Computed values

Crystal; Space group; Case; Method; Remark; Result
trigonal Hf₂TiW₃C₂ (hafnium titanium tungsten carbide); P3m1; +1.5% biaxial strain in the (0001) plane; PET-OMat-S (machine-learned potential); -; "strain energy per atom 7.273 meV/atom; avg. in-plane stress (+ = tension) 5.047 GPa"
orthorhombic Mn-Fe-Zn compound MnFeZn₄; Immm; +1.12% shear strain between [100] and [001]; PET-OMat-S (machine-learned potential); -; "strain energy per atom 0.261 meV/atom; shear stress 0.536 GPa"
Ti3Co5; Cmmm; +1% uniaxial strain along [001]; MEAM (force field); -; "strain energy per atom 0.282 meV/atom; tension-positive uniaxial stress 0.768 GPa"
orthorhombic MoO₃ (molybdenum oxide); Cmcm; +0.5% uniaxial strain along [010]; rev-vdW-DF2; -; "strain energy per atom -0.065 meV/atom; tension-positive uniaxial stress 0.129 GPa"
monoclinic C₂H₁₂F₆N₆Ti; C2/m; +2.4% biaxial strain in the (001) plane, other dimensions held; SevenNet-0+D3(BJ) (machine-learned potential); -; "strain energy per atom 2.825 meV/atom; avg. in-plane stress (+ = tension) 1.724 GPa"
triclinic SnGe₂C₃Si₂; P1; -2.4% biaxial strain in the (001) plane; PET-OMat-S (machine-learned potential); -; "strain energy per atom 13.16 meV/atom; avg. in-plane stress (+ = tension) -6.229 GPa"
tetragonal Fe-Co-Pt compound Fe₅Co₄Pt; P4/mmm; +1.2% uniaxial strain along [001]; EAM (force field); doubtful: it relaxed to a cell whose proportions differ from the given one's by over 8%; "strain energy per atom 0.449 meV/atom; tension-positive uniaxial stress 1.036 GPa"
tetragonal Ge₇Si; P4̄m2; -0.8% biaxial strain in the (001) plane; r²SCAN; -; "strain energy per atom 1.496 meV/atom; avg. in-plane stress (+ = tension) -1.086 GPa"
monoclinic Y-Ni-Zn compound Y₂NiZn; P2₁/m; -1.6% uniaxial strain along [001]; MACE-MPA-0 (machine-learned potential); -; "strain energy per atom 0.484 meV/atom; tension-positive uniaxial stress -0.445 GPa"
monoclinic SnSi₃O₈; C2; +4.5% biaxial strain in the (001) plane; MACE-MPA-0+D3(BJ) (machine-learned potential); doubtful: the cells may differ in a second way, such as a distortion that only some of them made, so their differences needn't come from the stated change; strain energy per atom 5.233 meV/atom
rhombohedral Ti₃Te₄ (titanium telluride); R3̄; -2% biaxial strain in the (0001) plane; PET-OMat-S (machine-learned potential); -; "strain energy per atom 2.804 meV/atom; avg. in-plane stress (+ = tension) -0.795 GPa"
LuCuO3; Pbcm; +0.75% shear strain between [010] and [001]; MACE-MPA-0 (machine-learned potential); -; "strain energy per atom 0.118 meV/atom; shear stress 0.425 GPa"
tetragonal Sr₂PtCoSi₂ (strontium platinum cobalt silicide); P4̄m2; +1.6% biaxial strain in the (001) plane, other dimensions held; OFR2; doubtful; strain energy per atom 4.568 meV/atom
TiO₂(B); -; -1% uniaxial strain along [100]; rigid-ion Morse (force field); doubtful: it relaxed to a cell whose proportions differ from the given one's by over 8%; "strain energy per atom 0.212 meV/atom; tension-positive uniaxial stress -0.434 GPa"
rhombohedral AcCd₂BiO₆ (actinium cadmium bismuth oxide); R3; -3.6% biaxial strain in the (0001) plane, other dimensions held; MACE-MPA-0 (machine-learned potential); -; "strain energy per atom 37.34 meV/atom; avg. in-plane stress (+ = tension) -11.31 GPa"
Fe5Si; P-62m; -0.5% biaxial strain in the (0001) plane; MACE-MPA-0 (machine-learned potential); -; "strain energy per atom 0.540 meV/atom; avg. in-plane stress (+ = tension) -1.530 GPa"
CuCN2; R-3m; -4.5% uniaxial strain along [0001]; MACE-MPA-0 (machine-learned potential); -; "strain energy per atom 14.39 meV/atom; tension-positive uniaxial stress -9.786 GPa"
TaW4MoAs6; P3m1; -0.8% uniaxial strain along [0001]; SevenNet-0 (machine-learned potential); -; "strain energy per atom 0.736 meV/atom; tension-positive uniaxial stress -1.452 GPa"
rhombohedral Ga₄In₃P₅As₂; R3m; +3% biaxial strain in the (0001) plane; GGA-PBEsol; -; "strain energy per atom 17.82 meV/atom; avg. in-plane stress (+ = tension) 4.010 GPa"
tetragonal TmMn₂Ge₂ (thulium manganese germanide); I4/mmm; -3% biaxial strain in the (110) plane; SevenNet-0 (machine-learned potential); -; "strain energy per atom 19.97 meV/atom; avg. in-plane stress (+ = tension) -6.529 GPa"
monoclinic Bi₂Si₂O₇; C2/m; +0.5% biaxial strain in the (001) plane; MACE-MPA-0 (machine-learned potential); -; "strain energy per atom 0.349 meV/atom; avg. in-plane stress (+ = tension) 0.784 GPa"
hexagonal BaSrO₂ (barium strontium oxide); P6̄m2; +2% uniaxial strain along [11-20]; GGA-PBEsol; -; "strain energy per atom 2.006 meV/atom; tension-positive uniaxial stress 1.828 GPa"
monoclinic RuFeP₄ (ruthenium iron phosphide); P2/m; +2% biaxial strain in the (001) plane; r2SCAN+rVV10; -; "strain energy per atom 15.53 meV/atom; avg. in-plane stress (+ = tension) 8.935 GPa"
trigonal Si₄GeSn₃; P3m1; +1.6% biaxial strain in the (0001) plane; GFN1-xTB (tight binding); -; "strain energy per atom 4.406 meV/atom; avg. in-plane stress (+ = tension) 1.719 GPa"
BaAg2SiSe2Te2; Fmm2; +3% uniaxial strain along [001], other dimensions held; GGA-PBEsol; -; "strain energy per atom 2.644 meV/atom; tension-positive uniaxial stress 1.031 GPa"
post-perovskite Fe₂O₃; -; +2.4% biaxial strain in the (010) plane; GGA-PBEsol; doubtful; "strain energy per atom 10.40 meV/atom; avg. in-plane stress (+ = tension) 6.907 GPa"
trigonal Na₂ThSb₂ (sodium thorium antimonide); P3̄m1; +0.75% shear strain between [1-100] and [11-20]; SOGGA11; -; "strain energy per atom -0.608 meV/atom; shear stress 0.121 GPa"
metacinnabar (HgS); -; +1.5% biaxial strain in the (001) plane, other dimensions held; Stillinger-Weber (force field); -; "strain energy per atom 5.139 meV/atom; avg. in-plane stress (+ = tension) 2.126 GPa"
orthorhombic Hg₂Cd₃Se₄Te; Imm2; -2% biaxial strain in the (100) plane; r²SCAN; -; "strain energy per atom 5.787 meV/atom; avg. in-plane stress (+ = tension) -1.436 GPa"
cubic Kr; Fm3̄m; +2% biaxial strain in the (111) plane; MACE-MPA-0+D3(BJ) (machine-learned potential); -; "strain energy per atom 0.417 meV/atom; avg. in-plane stress (+ = tension) 0.041 GPa"
orthorhombic CBrN; Pmmn; -0.8% biaxial strain in the (010) plane; r2SCAN+D3(BJ); -; "strain energy per atom 0.347 meV/atom; avg. in-plane stress (+ = tension) -0.330 GPa"
orthorhombic Sn₃S (tin sulfide); Pmm2; +3% biaxial strain in the (001) plane, other dimensions held; PET-OMAD-S (machine-learned potential); -; "strain energy per atom 17.01 meV/atom; avg. in-plane stress (+ = tension) 3.196 GPa"